Simulation summary

[HSE03] Mo5Ti3 (space group P4/mmm), +2.4% biaxial strain in the (110) plane: computed band gap = 0.00 eV
[QSGW] cubic Hf3N4 (space group I-43d), -1.5% biaxial strain in the (110) plane: computed band gap = 1.99 eV [experimental value: unstrained Hf3N4 (cubic (c-Hf3N4), I-43d): band gap 1.8 eV]
[GLLB-SC] cadmium(II) telluride (space group P4_2/mnm): computed band gap = 1.52 eV [experimental value: CdTe (zincblende, F-43m): band gap 1.43 eV (298 K)]
[BLYP] titanium(IV) carbide (space group P6_3/mmc), at 6 GPa: computed band gap = 0.00 eV
[hybrid DFT (HSE06)] In3Ga3NP4As (space group P1), -1.5% biaxial strain in the (010) plane: computed band gap = 1.09 eV
[DD-r2SCANH] Bi2O6SnSr (space group R3), -2.4% biaxial strain in the (10-10) plane (remark: doubtful: the cells may differ in a second way, such as a distortion that only some of them made, so their differences needn't come from the stated change): computed band gap = 5.14 eV
[PBEsol+SOC] MgPtNiIn (space group F-43m), -1% uniaxial strain along [111]: computed band gap = 0.00 eV
[PBEsol+D3(BJ)] stannic sulfide, nanosheet, +3% biaxial strain in its plane: computed band gap = 1.58 eV